Simulation summary

| compound | space group | system | theory | remark | result |
|---|---|---|---|---|---|
| beta-Si3N4 | P63/m | C on Si's site next to Ti on Si's site, charge -2, atom: C with 3 N at 1.41 to 1.53 Å and 1 Ti at 2.19 Å, part of the defect | DFT (r2SCAN) | the ground state's spin is unsure | net Bader charge on C in the ground state 0.78 e |
| surface-hydroxylated m-HfO$_2$($\bar{1}$11) (2.3 OH_t and 2.3 OH_br per nm²) | - | C atom (bonded to 2 C and 2 Co) of intact adsorbed dicobalt hexacarbonyl tert-butylacetylene, adsorbate coverage of 0.76 per nm² | r²SCAN on r²SCAN+rVV10 geometries | less sure, as electrons probably drifted into a level that the hole pulls down | Bader charge of C with the core hole (hole charge included) -1.19 e; extra electrons in the adsorbate's Bader volumes with the core hole relative to the ground state (overestimate of charge transfer) 0.11 |
| bare Co(0001) | - | C atom (bonded to H, C and N; one of 2 alike) of intact adsorbed 1,3-dimethylimidazol-2-ylidene, coverage 1.19 per nm² | r²SCAN on r²SCAN+rVV10 geometries | the hole is probably overscreened in this small cell; a charge-transfer final state, so the main line may lie higher | Bader charge of C with the core hole (hole charge included) -0.83 e; extra electrons in the adsorbate's Bader volumes with the core hole relative to the ground state (overestimate of charge transfer) 0.72 |
| hydroxylated α-Al2O3(0001), with 15.3 bridging OH per nm² | - | C atom (in C4H10AlO4; bonded to 2 O and 2 C) of the adsorbed product of the step O-AlMe(OiPr)* + O3 → O-AlMe(OCMe2-OOOH)* (earlier: AlMe2(OiPr) monomer binds at O-H and loses Me as CH4), coverage 0.73 per nm² | r²SCAN on r²SCAN+rVV10 geometries | the product may have lower forms | net Bader charge of the carbon atom in the ground state 1.06 e; Bader charge of C with the core hole (hole charge included) -0.06 e; extra electrons in the adsorbate's Bader volumes with the core hole relative to the ground state (overestimate of charge transfer) 0.09 |
| clean (0001) surface of ruthenium | - | C atom (bonded to O and 3 C) of intact adsorbed tBuOH, adsorbate coverage of 0.99 per nm² | r²SCAN on r²SCAN+rVV10 geometries | - | net Bader charge of the carbon atom in the ground state 0.45 e; Bader charge of C with the core hole (hole charge included) -0.62 e; extra electrons in the adsorbate's Bader volumes with the core hole relative to the ground state (overestimate of charge transfer) 0.41 |
| bare monoclinic ZrO2(001) | - | C atom (in C5H7O2; bonded to H and 2 C) of reacted acetylacetone (enol) (split into C5H7O2 (on Zr) and H (on O)), coverage 0.93 per nm² | r²SCAN on r²SCAN+rVV10 geometries | the surface is metastable, as it has a lower form; other products may be lower | net Bader charge of the carbon atom in the ground state 0.00 e; Bader charge of C with the core hole (hole charge included) -1.26 e; extra electrons in the adsorbate's Bader volumes with the core hole relative to the ground state (overestimate of charge transfer) 0.16 |
| α-cristobalite SiO$_2$(101) with OSiMe3 and OH coverages of 2.4 and 2.4 nm⁻² | - | C atom (in a molecule with no bond to the surface; bonded to H, O and C) of intact adsorbed benzaldehyde, adsorbate coverage of 0.61 per nm² | r²SCAN on r²SCAN+rVV10 geometries | one of several forms of this termination; at best metastable, as a reacted form is lower; less sure, as electrons probably drifted into a level that the hole pulls down | Bader charge of C with the core hole (hole charge included) -0.16 e; extra electrons in the adsorbate's Bader volumes with the core hole relative to the ground state (overestimate of charge transfer) 0.11 |
| bare Ir(111) | - | C atom (bonded to 3 H and C; C-C 1.51 Å; one of 2 alike) of intact adsorbed Ir(acac)3, coverage 0.63 per nm² | r²SCAN on r²SCAN+rVV10 geometries | - | net Bader charge of the carbon atom in the ground state -0.01 e; Bader charge of C with the core hole (hole charge included) -1.11 e; extra electrons in the adsorbate's Bader volumes with the core hole relative to the ground state (overestimate of charge transfer) 0.65 |